DFT results

When O trapped at a vacancy of Ti in RuTi (space group Pm3̄m) (O coordinated by 1 Ru and 4 Ti, one Ru atom displaced from its own site onto the Ti sublattice) is calculated with r2SCAN+rVV10 on rescaled r2SCAN geometries (remark: not checked against measurements), the binding energy of interstitial oxygen to the vacancy excluding ZPE (positive for attraction) is 1.33 eV and the trapping energy of interstitial oxygen at the vacancy (positive if trapping is favourable, including r2SCAN zero-point energy) is 1.33 eV.
When O trapped at a vacancy of Nb in NbC (columbium carbide) (space group Fm3̄m) (O coordinated to 5 Nb, host C in off-lattice positions) is calculated with PBEsol on rescaled r2SCAN geometries (remark: not checked against measurements), the binding energy of interstitial oxygen to the vacancy excluding ZPE (positive for attraction) is 4.15 eV and the trapping energy of interstitial oxygen at the vacancy (positive if trapping is favourable, including r2SCAN zero-point energy) is 4.15 eV.